According to GGA-PBEsol, the (010) surface of Ni5Si (Cmmm) (20.4 Å film) has an electron work function of 5.0 eV. According to BEEF-vdW, the (101) face of Ta4GeSi (P4/mcc) (3.9 Å thick film) has an electron work function of 4.4 eV. At the GGA-PBEsol level, a (10-11) film of Ti3In2 (about 8 Å thick ({411} on the underlying cubic axes), with Al for the outermost In) shows an electron work function of 4.1 eV. According to r2SCAN+SOC, the (0001) face of AuPt2 (P-3m1) (13.9 Å thick film) has an electron work function of 5.8 eV. At the r²SCAN level, the (110) face of ZnTi2Zr3 (P4/mmm) (4.3 Å thick film) shows an electron work function of 3.8 eV. According to r2SCAN+D3(BJ), the (100) face of SnIn2Ag8 (C2/m) (14.3 Å thick film) has an electron work function of 4.2 eV. According to MS0, a (010)-oriented slab of In2ZnBa5 (~7 Å thick, indexed on the ordered crystal's axes, outermost Ba replaced by La) has an electron work function of 2.5 eV. At the GGA-PBEsol level, the (110) surface of MnPd4Al5 (P4/mmm) (6.4 Å film) shows an electron work function of 4.8 eV. According to GGA-PBEsol, the (10-10) face of Ru5Ta (P-62m) (12.3 Å thick film) has an electron work function of 4.6 eV. According to r2SCAN+rVV10, the (10-10) surface of Mg2Si (P-62m) (18.2 Å film) has an electron work function of 3.7 eV. According to GGA-PBEsol, the (100) face of IrNdSi3 (I4mm) (4.2 Å thick film) has an electron work function of 4.3 eV. According to HSE, the (100) face of PtRh3 (I4/mmm) (7.6 Å thick film) has an electron work function of 5.4 eV. At the r²SCAN level, a (100)-oriented slab of WV2Si2 (slab thickness of about 10 Å, surface indexed in the ordered cell) shows an electron work function of 4.7 eV. At the HSE level, the (100) face of Ga2CuLaMg (I-4m2) (6.4 Å thick film) shows an electron work function of 3.4 eV. At the MS-B86bl level, a sheet of TaWSe4 (Pmma) (1 layer) shows an electron work function of 5.3 eV. According to GGA-PBEsol, the (110) face of CuAgLa2 (P4/mmm) (5.2 Å thick film) has an electron work function of 2.7 eV.